Calculated properties

GFN1-xTB (tight binding) predicts that Bi4Se3Te3 (space group No. 6) (biaxially strained by +1.5% in the (001) plane) has a volume of 27.6 A^3/atom.
DFT-PBE predicts that carbon (space group No. 227) (biaxially strained by +1.5% in the (001) plane) has a calculated smallest direct gap of 5.247 eV. When unstrained C (diamond, Fd-3m) is measured, the smallest direct gap is 7.12 eV (single crystal, 133 K, reflectance).
DFT (LDA) predicts that fluorite-type ScH2 (space group Fm-3m) (remark: without LO-TO splitting) has a highest Γ-point phonon frequency of 1237 cm⁻¹.
MACE-MPA-0 (machine-learned potential) predicts that CoGePd (space group No. 194) (remark: not the ground state) has a single-crystal elastic constant C11 of 124.6 GPa, a single-crystal elastic constant C12 of 299.2 GPa, a single-crystal elastic constant C13 of 99.21 GPa, a single-crystal elastic constant C33 of 266.3 GPa and a single-crystal elastic constant C44 of 21.13 GPa.